{"formula": "4H-SiC", "sg": "P6_3mc", "case": "(C_i–Mg_Si) defect complex, 4H polytype, charge -1, spin 1/2, on the quasi-cubic site of Si, about Cs symmetry, nucleus: C with 4 Si at 1.88 to 1.91 Å, 2.7 Å from the atom with the most spin, mean of 2 alike", "xc": "DD-PBE0 on HSE06 geometries", "isotropic ¹³C hyperfine coupling a [MHz]": 52.5, "axial ¹³C hyperfine coupling b (A∥ = a + 2b) [MHz]": 4.53, "net spin on the atom (in its Voronoi cell) [electrons]": 0.049}